Compound; Space group; System; Theory; Remark; Result
clean Ta(110); -; "reaction C5H5* → C5H4* + H* (ligand's decomposition on a metal; following CpH → C5H5* + H), 1.23 nm² supercell"; transition-state theory on r2SCAN+rVV10; -; "log10 of the rate constant of crossing the barrier in s⁻¹ (100 °C) 5.0; log10 of the rate constant of crossing the barrier in s⁻¹ (200 °C) 6.8; log10 of the rate constant of crossing the barrier in s⁻¹ (300 °C) 8.0; log10 of the rate constant of crossing the barrier in s⁻¹ (400 °C) 8.8"
Ga-Zn-O in the amorphous phase (Ga:Zn at. ratio 5:1); -; "O atom (neighbours Ga at 1.84 Å (which has 3 O), Ga at 1.87 Å (4 O), Ga at 1.94 Å (5 O); 2.93 Å from the defect) at an O vacancy with one H 2.5 Å away (charge 0; as H on metal; the missing O was bonded to 2 Ga and 1 Zn; the metals nearest to the vacant site are Ga at 1.7 Å, Ga at 1.8 Å, Zn at 2.4 Å, Ga at 2.9 Å and Ga at 3.1 Å)"; r2SCAN; "not checked against measurements; a learned potential made the glass; this form is never the stable one in HSE06"; "isotropic ¹⁷O hyperfine coupling -39.6 MHz; principal ¹⁷O hyperfine value (smallest in size) -27.8 MHz; principal ¹⁷O hyperfine value (middle in size) -28.0 MHz; principal ¹⁷O hyperfine value (largest in size) -62.8 MHz"
gas-phase dissociation WO2(NEt2)2 → WO(NEt2)2 + O; -; -; PBE0-D3(BJ)//ωB97X-D3(BJ); not checked against measurements; bond dissociation energy at 0 K 7.17 eV
cubic carbon; Fd-3m; sulfur–carbon complex (S(C)–C(i)), lowest-energy configuration for each charge state; r2SCAN; -; "lowest principal value of the elastic dipole (positive if it expands the crystal) (charge +2, Fermi level at the valence band top) 27.1 eV; middle principal value of the elastic dipole (positive if it expands the crystal) (charge +2, Fermi level at the valence band top) 46.7 eV; highest principal value of the elastic dipole (positive if it expands the crystal) (charge +2, Fermi level at the valence band top) 70.3 eV"
trigonal Ni-Al compound Ni2Al3; P-3m1; silicon diffusing by the vacancy mechanism, substitutional on the Ni site, paired with V_Ni; PBEsol on r2SCAN geometries; "not checked against measurements; the whole cell distorts, so it may depend on the cell's size; an upper bound; activation energies built on it missed their lab check"; "migration barrier (in all three dimensions) 2.76 eV; top of the highest hop in which the guest moves (above the lowest guest-vacancy pair) 1.47 eV"
TiN/o-Hf0.5Zr0.5O2/TiN stack in short circuit ((001)-oriented Pca2_1 film, N-terminated (111) electrodes); -; tFE = 6 cation layers, ordered cations, B1-TiN strained to the FE lattice, abrupt monodomain model, P vs. cubic fluorite; r2SCAN+rVV10; "not checked against measurements; rough, as the film has no bulk-like middle; an electrode reconstructed"; out-of-plane polarization in the film's middle as a share of the bulk's 130 %
dissociation of adsorbed CH3N(CH3)CH2CHN(CH3)CH3 into adsorbed CH3N(CH3)CH2CH and N(CH3)2 on the Al-terminated NiAl(100) surface; -; -; optB88-vdW//rev-vdW-DF2; the same calculation in rev-vdW-DF2 missed its lab check; activation barrier from the adsorbed reactant 0.72 eV
amorphous 10:1:1 indium-gallium-zinc oxide; -; "O atom (bonded to 2 In and 1 Zn; to 3 In and 1 Zn without the defect; 3.02 Å from the defect) at interstitial H (charge -1; as a hydroxyl; nearest metals In at 2.6 Å, In at 2.6 Å, In at 2.7 Å, In at 2.8 Å and In at 3.1 Å)"; r2SCAN; "not checked against measurements; a learned potential made the glass; it may ionize in a larger cell; metals trap two of the electrons, and in HSE06 such forms are almost never as stable as charge +1; without the cell's charged background, about 0.2 eV higher per unit of positive charge; with the core hole its sign may differ"; "initial-state O 1s binding-energy shift (relative to its element's mean in the defect-free film) 0.04 eV; initial-state O 1s binding-energy shift (relative to the same atom without the defect) -0.42 eV"
gaseous ClF; -; name: chlorine monofluoride; binary-encounter-Bethe (BEB) theory on G0W0 levels//ωB97X-D3(BJ); not checked against measurements; electron energy at the peak of the ionization cross section 91 eV
O vacancy plus H close to the interface between Al2O3 and the cation-terminated (001) face of In0.5Ga0.5As; -; 0.1 Å beneath interface 1 in In0.5Ga0.5As, upper cation-terminated (001) In0.5Ga0.5As–Al2O3 interface; HSE06; "one site in one model; the passivant doesn't stay bonded at the defect"; "net spin moment (charge state -1) 0.00 μB; length of the H atom's shortest bond, to O (charge state -1) 0.974 Å; intrinsic atomic orbital (IAO) charge of the H atom (charge state -1) 0.37 e"
O on C's site with added H near the interface of SiO2 on the polar faces of 4H-SiC; -; 4.2 Å into the 4H-SiC from interface 1, the Si face, (0001), of 4H-SiC against SiO2; HISS; "one site in one model; the same calculation in HSE06 missed its lab check"; "transition level above valence band of 4H-SiC (+3/+1) 0.37 eV; transition level above valence band of 4H-SiC (+1/0) 3.24 eV; transition level above valence band of 4H-SiC (0/-1) 3.32 eV"
Si3N4 (amorphous, surface NH2: 4.3 nm⁻², surface NH: 4.3 nm⁻²); -; gain peak (mostly the rock of CH3 bonded to N) in the infrared difference spectrum (after less before, reacting groups only, field normal to the surface, 20 cm-1 line width) of the step N-H* + Hf(NMe2)4 → N-Hf(NMe2)3* + HNMe2, 1.2 nm² surface cell; r2SCAN+rVV10; "such values missed their lab check in r2SCAN+rVV10; one small patch, and a learned potential made the glass; the product may have lower forms"; harmonic wavenumber 1269 cm-1
bare Ni(111); -; ordered monolayer of the amine C18H39N (R-NH2 → RNH2*, R = octadecyl), 5.5 molecules per nm², 2 per cell; optB88-vdW on rev-vdW-DF2 geometries; "this kind of calculation missed its lab check; such changes were mostly too negative; noisy by about 0.05 eV"; change in work function on coating -3.37 eV
wurtzite ZnO with Li on 4.17% of the cation sites and B on 4.17% of the cation sites; -; stress-free, one quasi-random Zn44Li2B2O48 cell, lowest unconstrained path found for polarization reversal in 48 formula units; HSE06 on r2SCAN+rVV10 geometries; -; theoretical band gap (at the transition state) 2.6 eV
t-zirconium dioxide; -; indium substituting for zirconium; HSE06; "the host's gap may be too narrow; not checked against measurements"; "transition level above valence band (+1/-1) 1.54 eV; transition level below conduction band (+1/-1) 4.17 eV"
cubic Al8SbAs7; F-43m; cadmium substituting for aluminum, ordered alloy, 16e, first shell of 3 As and 1 Sb at 2.49 Å on average, atoms exchanged with elemental reservoirs; rev-vdW-DF2 with HSE06 band edges; not checked against measurements; "formation energy with Fermi level in mid gap 1.45 eV; most stable charge with Fermi level in mid gap -1 e"